DFT results

[PBEsol] B5P2As2Sb (space group Imm2): hole conductivity effective mass (directional harmonic mean) = 0.255 m0, Voigt–Reuss–Hill shear modulus = 125.8 GPa, VRH Young's modulus = 291.6 GPa, Poisson's ratio ν_H in the Hill approximation = 0.159, Vickers hardness predicted by an empirical model = 19.00 GPa
[PBE+D3(BJ)] InTaCl₈ (space group P2) (remark: doubtful): hole conductivity effective mass (directional harmonic mean) = 3.605 m0
[LDA] Ga₃P₂As (space group Cc): hole conductivity effective mass (directional harmonic mean) = 0.151 m0
[r²SCAN] BaSnHf₂O₆ (space group P4/mmm): hole conductivity effective mass (directional harmonic mean) = 0.540 m0
[LDA] Al₄P₂AsSb (space group Pmm2): hole conductivity effective mass (directional harmonic mean) = 0.370 m0
[GFN1-xTB (tight binding)] W3MoS4Se4 (space group Pm), -1.5% uniaxial strain along [010]: hole conductivity effective mass (directional harmonic mean) = 0.802 m0, energy relative to the unstrained structure = 2.336 meV/atom, σ (uniaxial, tension positive) = -2.804 GPa
[LDA] La2ScAlO6 (space group P-6m2): hole conductivity effective mass (directional harmonic mean) = 2.124 m0
[PBE] Cs₂CaZnBr₆ (space group Fm-3m) (remark: doubtful): hole conductivity effective mass (directional harmonic mean) = 1.246 m0
[r²SCAN] KLaHfTiO6 (space group F-43m), at 12 GPa (remark: doubtful): hole conductivity effective mass (directional harmonic mean) = 1.261 m0
[WC] Ta₃VSe₁₀ (space group Amm2) (remark: doubtful: the gap is so narrow that the bands may be inverted): hole conductivity effective mass (directional harmonic mean) = 0.726 m0
[GLLB-SC] tin nitride (space group I-43d): hole conductivity effective mass (directional harmonic mean) = 0.951 m0
[rVV10] hexagonal boron nitride, under uniaxial strain of +0.75% in the [1-100] direction (remark: doubtful): hole conductivity effective mass (directional harmonic mean) = 1.053 m0
[PBE] CdZn₂Al₂O₆ (space group R3m): hole conductivity effective mass (directional harmonic mean) = 1.180 m0
[PBEsol] InSc₃Al₂N₆ (space group P3m1): hole conductivity effective mass (directional harmonic mean) = 0.887 m0
[PBE] MgZnSe2 (space group P-4m2): hole conductivity effective mass (directional harmonic mean) = 0.355 m0
[PBE] Pb₂TiSnO₆ (space group Pmm2), -1.5% (100) biaxial strain: hole conductivity effective mass (directional harmonic mean) = 0.572 m0, energy relative to the unstrained structure = 3.857 meV/atom, mean in-plane stress σ_∥ (positive = tensile) = -2.837 GPa